Calculated properties

crystal  symmetry  system  experimental value  functional  remark  result
Rb<sub>2</sub>HfBr<sub>4</sub>I<sub>2</sub>  No. 12  -  -  r2SCAN  -  average ε<sub>∞</sub> 3.310; direction-averaged n(0) 1.819
TlGa<sub>3</sub>Al<sub>2</sub>P<sub>6</sub> (thallium gallium aluminum phosphide)  No. 156  -  -  r2SCAN  doubtful  average ε<sub>∞</sub> 9.230; direction-averaged n(0) 3.038
ordered TiPtSn<sub>0.25</sub>Si<sub>0.75</sub>  No. 121  -  -  PBEsol  doubtful  average ε<sub>∞</sub> 18.59; Tr(κ<sub>L</sub>)/3 at 300 K 19.67 W m⁻¹ K⁻¹; lattice thermal conductivity perpendicular to the c axis at 300 K 20.20 W m⁻¹ K⁻¹; c-axis lattice thermal conductivity at 300 K 18.63 W m⁻¹ K⁻¹; isotopically pure lattice thermal conductivity κ<sub>pure</sub> at 300 K, averaged over x, y and z 20.11 W m⁻¹ K⁻¹; direction-averaged n(0) 4.312
ordered ThNBr<sub>0.25</sub>Cl<sub>0.75</sub>  No. 107  -  -  EV93  -  average ε<sub>∞</sub> 5.653; direction-averaged n(0) 2.377; birefringence n<sub>∥</sub> − n<sub>⊥</sub> relative to the optic axis -0.209
TiSiC<sub>2</sub>  No. 160  -1% biaxial strain in the (0001) plane  -  PBEsol  doubtful  average ε<sub>∞</sub> 14.38; direction-averaged n(0) 3.792
SbPO<sub>5</sub>  No. 129  -  -  AK13  -  average ε<sub>∞</sub> 3.187; direction-averaged n(0) 1.785; birefringence n<sub>∥</sub> − n<sub>⊥</sub> relative to the optic axis -0.012
Ir1 Li1 Se2  R-3m, rhombohedral  -1.5% biaxial strain in the (11-20) plane  -  PBEsol  doubtful  average ε<sub>∞</sub> 14.47; direction-averaged n(0) 3.804
CsBrF<sub>2</sub>  No. 194  -  -  PBEsol  -  average ε<sub>∞</sub> 2.200; direction-averaged n(0) 1.483; birefringence n<sub>∥</sub> − n<sub>⊥</sub> relative to the optic axis 0.178
K<sub>6</sub>B<sub>2</sub>As<sub>3</sub>P  No. 1  -  -  PBEsol  -  average ε<sub>∞</sub> 4.761; direction-averaged n(0) 2.182
PbZn3Te4  R3m  -  -  PBEsol  doubtful  average ε<sub>∞</sub> 9.958; direction-averaged n(0) 3.156
Ca2SiSe2S2  Cc  -  -  EV93  -  average ε<sub>∞</sub> 5.053; direction-averaged n(0) 2.248
Li2LaBiS4  P2/m  -  -  PBEsol  -  average ε<sub>∞</sub> 7.819; direction-averaged n(0) 2.796
Ba<sub>3</sub>SnS<sub>4</sub> (barium tin sulfide)  No. 25  -  -  SG4  doubtful  average ε<sub>∞</sub> 6.908; direction-averaged n(0) 2.628
Sr<sub>2</sub>AlAsO<sub>6</sub>  No. 225  -  -  HLE16  -  average ε<sub>∞</sub> 3.785; direction-averaged n(0) 1.946; birefringence n<sub>∥</sub> − n<sub>⊥</sub> relative to the optic axis 0.000
Sr<sub>2</sub>ZnTe<sub>2</sub>F<sub>2</sub>  No. 115  +1.2% biaxial strain in the (100) plane  -  r2SCAN+D3(BJ)  -  average ε<sub>∞</sub> 5.140; direction-averaged n(0) 2.267
PbCu<sub>2</sub>SiSe<sub>2</sub>Te<sub>2</sub>  No. 5  -  -  PBEsol  doubtful  average ε<sub>∞</sub> 16.03; direction-averaged n(0) 4.003
Ag2CuVTe4  P-42m  -  -  PBEsol  doubtful  average ε<sub>∞</sub> 10.40; Tr(κ<sub>L</sub>)/3 at 300 K 2.943 W m⁻¹ K⁻¹; lattice thermal conductivity perpendicular to the c axis at 300 K 2.646 W m⁻¹ K⁻¹; c-axis lattice thermal conductivity at 300 K 3.539 W m⁻¹ K⁻¹; isotopically pure lattice thermal conductivity κ<sub>pure</sub> at 300 K, averaged over x, y and z 2.965 W m⁻¹ K⁻¹; direction-averaged n(0) 3.225
SrCaZnTeO6  Cm  -  -  HLE16  -  average ε<sub>∞</sub> 3.611; direction-averaged n(0) 1.900
CaLa2SnO6  R3  -  -  r2SCAN+D3(BJ)  -  average ε<sub>∞</sub> 4.139; direction-averaged n(0) 2.034; birefringence n<sub>∥</sub> − n<sub>⊥</sub> relative to the optic axis -0.077
Sb2O3  P-421c  -  Sb2O3 (senarmontite, Fd-3m): refractive index 2.087 (at 589 nm); Sb2O3 (valentinite, Pccn): size of the birefringence 0.17 (single crystal)  r2SCAN  -  average ε<sub>∞</sub> 4.416; direction-averaged n(0) 2.102; birefringence n<sub>∥</sub> − n<sub>⊥</sub> relative to the optic axis 0.164
ordered Zn<sub>0.5</sub>Hg<sub>0.5</sub>O  No. 15  -4.5% biaxial strain in the (001) plane, other dimensions held  -  PBEsol  doubtful  average ε<sub>∞</sub> 7.200; direction-averaged n(0) 2.683
NbGaF<sub>6</sub> (niobium gallium fluoride)  No. 149  -  -  PBEsol  -  average ε<sub>∞</sub> 2.522; direction-averaged n(0) 1.588; lowest optical phonon frequency at Γ (imaginary shown as negative) 26.01 cm^-1
Ag2B2SeTe3  C2  +1.5% biaxial strain in the (001) plane  -  PBEsol  doubtful  average ε<sub>∞</sub> 11.44; direction-averaged n(0) 3.382
ordered Mg<sub>0.5</sub>Zn<sub>1.5</sub>GeO<sub>4</sub>  No. 8  -  -  r2SCAN  -  average ε<sub>∞</sub> 4.102; direction-averaged n(0) 2.025